Calculated properties

Calculations on PoCl (space group C2/m, monoclinic) with HSE06+D3(BJ) yield a formation energy of -0.49 eV per atom.
With DFT-LDA, we obtain for Mg3Zr2Ru (space group P4/mmm, tetragonal) a formation energy of -0.16 eV per atom.